Fe6Ga2Al [C2/m], neutral aluminum on the iron site (AlFe) (next to 1 Al, 9 Fe and 4 Ga), 27-atom simulation cell, with respect to the elemental phases by r²SCAN+rVV10 (remark: doubtful: it includes the strain energy of another functional's geometry) → formation energy 0.21 eV
PbCdSn2Se4 [P-1], neutral Se vacancy (next to 1 Cd, 2 Pb and 3 Sn), 32-atom cell, from the pure elements by r²SCAN+rVV10+SOC (remark: doubtful: it includes the strain energy of another functional's geometry) → formation energy 2.14 eV
MoCo5PtAl [Amm2], neutral cobalt vacancy (VCo) (site 3 of 3), 32-atom simulation cell, with respect to the elemental phases by PBEsol → formation energy 1.65 eV
NbPd5Al [P4/mmm], neutral aluminum vacancy (VAl), 28-atom simulation cell, with respect to the elemental phases by SG4 (remark: doubtful: it includes the strain energy of another functional's geometry) → formation energy 2.78 eV
RbAlC2O6 [R-3], neutral aluminum vacancy (VAl), 40-atom simulation cell, with respect to the elemental phases by PBEsol → formation energy 12.05 eV
ScNbB3 [Cmcm], neutral boron vacancy (VB) (site 1 of 3), 50-atom simulation cell, with respect to the elemental phases by r²SCAN+SOC (remark: doubtful: it includes the strain energy of another functional's geometry) → formation energy 3.27 eV
RbCrSnSe4 [Pm], neutral selenium vacancy (VSe) (site 3 of 4), 28-atom simulation cell, with respect to the elemental phases by r²SCAN+rVV10 → formation energy 2.42 eV
Ni2Al9 [P2_1/c], neutral aluminum vacancy (VAl) (site 5 of 5), Al-rich environment, 44 atoms per supercell by r²SCAN+rVV10 → formation energy 1.15 eV
CaPd2Ag4 [I4/mmm], neutral silver on the palladium site (AgPd), 28-atom simulation cell, with respect to the elemental phases by HSE06 (remark: doubtful: it includes the strain energy of another functional's geometry) → formation energy 0.45 eV
Ta4NbV3C4 [P3m1], neutral carbon vacancy (Vac_C) (next to 3 Nb and 3 Ta), 48-atom simulation cell, with respect to the elemental phases by r²SCAN+SOC → formation energy 3.24 eV
AuTeSe [P2/c], neutral gold on the selenium site (AuSe), 24-atom simulation cell, with respect to the elemental phases by r²SCAN → formation energy 0.72 eV
InAl5P4Sb2 [P3m1], neutral aluminum on the antimony site (AlSb) (next to 1 Al and 3 In), 48-atom simulation cell, with respect to the elemental phases by r²SCAN-L (remark: doubtful: it includes the strain energy of another functional's geometry) → formation energy 0.31 eV